DFT results

[GGA-PBE] Fe-Co compound Fe3Co in #65: a-axis length = 2.839 Å, b-axis lattice constant = 4.031 Å, c lattice constant = 8.057 Å, ρ_calc = 8.155 g/cm3, average nearest-neighbor distance = 2.455 Å, closest atom–atom distance = 2.452 Å
[GGA-PBEsol] wurtzite aluminum nitride, C_{N}, (0001)-oriented, in-plane biaxial strain of +0.75%, 1 of 18 sites doped (remark: doubtful): net μ_spin per cell = 1 μB
[GGA-PBE] Ba-Pt compound BaPt5 in #191, Zn_{Pt} (6-fold site), dopant: Zn, 10%: a-axis length = 5.622 Å, c lattice constant = 4.310 Å, average nearest-neighbor distance at the 6-coordinate dopant site = 2.673 Å, ΔV_atom/V_atom = -0.435 %
[BLYP] MoSSe in C2/m: hole eff. mass (directional harmonic avg.) = 0.848 m0